Computed values

With r2SCAN+rVV10, we obtain for the reaction O-SiMe3* + Al2Me6 → O-Al2Me5* + SiMe4 (inhibitor's displacement; following O-H* + SiMe3(NMe2) → O-SiMe3* + HNMe2; the grafted Si is bonded to one O of the surface) on α-cristobalite SiO2(101) with 4.9 single silanols per nm² (1.63 nm² cell) a d(Al–O) at the TS (bond formed) of 1.82 angstrom, a d(Si–C) at the TS (bond formed) of 2.44 angstrom, a TS bond length of the Si–O bond that is cleaved of 2.16 angstrom, a TS bond length of the Al–C bond that is cleaved of 2.03 angstrom and a lower bound on the TS imaginary frequency of 189 cm-1.